crystal	system	theory	remark	result
electron-impact cracking of WO(NH2) gas to WO⁺ + NH2 + 2e⁻	-	PBE0-D3(BJ)//ωB97X-D3(BJ)	not checked against measurements	thermochemical threshold energy at 0 K 11.83 eV
HCOOH/α-MoO3(010) (clean surface)	molecular adsorption, coverage 0.77 nm⁻²	r2SCAN+rVV10	-	net Bader charge on the adsorbate 0.01 e; vacuum level shift on adsorption -0.33 eV